DFT results

Formula & Symmetry & System & expt. & Method & Result \\
\hline
Au$_{2}$CuSn$_{3}$ & #12 & +1% axial strain in the [010] direction & - & MACE-MPA-0 (machine-learned potential) & mean atomic volume 22.4 A^3/atom \\
HfZr2S6 & P-3m1 & -2.4% biaxial strain in the (10-10) plane & - & PET-MAD-S 1.6 (machine-learned potential) & mean atomic volume 18.8 A^3/atom \\
WMoS4 & - & sheet & - & HSE06@PBE & calculated bandgap energy 2.39 eV \\
zinc-blende GaSb & F-43m & - & Knoop hardness 4.48 GPa (sphalerite, varies by 0.27 GPa with indenter orientation), longitudinal speed of sound 4.26 km/s (298 K), transverse speed of sound 2.52 km/s, Debye temperature 266 K (referred to 0 K) & PBE+D3(BJ) & Vickers hardness H$_{V}$ from an empirical formula 4.479 GPa; longitudinal wave speed c$_{L}$ in a polycrystal 4.024 km/s; shear sound speed (polycrystalline) 2.320 km/s; Θ$_{D}$ (elastic) 250.1 K \\